Calculated properties

We ran LDA on ordered AlP0.25As0.75 (Pmm2, orthorhombic) (keeping the Ga4PAs3 lattice) and found that its average electron effective mass is 0.36 m_e.

We ran mBJ on ordered Sn0.5Si0.5O2 (C2, monoclinic) (-1.2% biaxial strain parallel to (010)) and found that its average electron effective mass is 0.90 m_e.

When AlB3N4 (Imm2, orthorhombic) (pressurized to 2 GPa) is calculated with GFN1-xTB (tight binding) (remark: doubtful: it relaxed to a cell whose proportions differ from the given one's by over 8%), the average electron effective mass is 1.29 m_e.

When Sr2TiSnO6 (P4/mmm, tetragonal) is calculated with GGA-PBEsol (remark: doubtful), the average electron effective mass is 0.64 m_e.

When MgGeN2 (P3m1, trigonal) is calculated with mBJ, the average electron effective mass is 0.22 m_e.

We ran PBE+D3(BJ) on ScSbSe2Te (R3m, rhombohedral) (remark: doubtful: the gap is so narrow that the bands may be inverted) and found that its average electron effective mass is 0.77 m_e.

We ran GGA-PBE on an isolated sheet of ordered InSe0.75S0.25 (+4% equibiaxial in-plane strain) and found that its average electron effective mass is 0.18 m_e.

We ran vdW-DF-cx on ZnTlGaO4 (R3m) (-2% uniaxial strain along [11-20]) and found that its average electron effective mass is 0.11 m_e.

We ran r2SCAN+rVV10 on LiCH3O3 (Pna21) and found that its average electron effective mass is 2.89 m_e.

When ordered Hg0.5Cd0.5S (Cm, monoclinic) is calculated with GGA-PBE (remark: doubtful: the gap is so narrow that the bands may be inverted), the average electron effective mass is 0.04 m_e.

We ran PBEsol+U on ordered CuIn0.5Al0.5O2 (P2/m, monoclinic) (-1.6% biaxial strain parallel to (001)) and found that its average electron effective mass is 0.46 m_e.

We ran GGA-PBEsol on Pb3Sn3WO12 (R3, rhombohedral) (remark: doubtful) and found that its average electron effective mass is 1.74 m_e.

When CuInBr4 (C2/m, monoclinic) (pressurized to 2 GPa) is calculated with PBE+D3(BJ) (remark: doubtful), the average electron effective mass is 0.34 m_e.

When ordered AlTe0.5Se0.5 (R3m, rhombohedral) is calculated with PBE+D3(BJ) (remark: doubtful), the average electron effective mass is 0.39 m_e.

We ran GGA-PBEsol on ordered Cs2Hf0.5Ti0.5Cl6 (R-3m, rhombohedral) (remark: doubtful) and found that its average electron effective mass is 4.21 m_e.

When Na2Zn3Te4 (P-43m, cubic) is calculated with LDA, the average electron effective mass is 0.09 m_e.